Computed values

According to rev-vdW-DF2, CuInClBr (Amm2) (remark: doubtful) has a density of states within about 0.2 eV of the Fermi level of 0.229 states/eV per atom.
At the optB86b-vdW level, ordered NiGe0.25Si0.75 (Pm, no. 6) shows a density of states within about 0.2 eV of the Fermi level of 0.298 states/eV per atom.
According to r2SCAN+D3(BJ), Te (Pm-3m, no. 221) (shear strain of +3% between the [110] and [001] directions) (remark: doubtful: the differences between the cells may be largely numerical noise or rounding) has a density of states within about 0.2 eV of the Fermi level of 0.552 states/eV per atom.
At the DFT-r2SCAN level, Mo2As2O (R-3m, no. 166) (ε_[0001] = -1.5%, uniaxial) shows a density of states within about 0.2 eV of the Fermi level of 0.654 states/eV per atom, an energy relative to the unstrained cell of 2.871 meV/atom and a uniaxial stress, positive in tension of -3.122 GPa.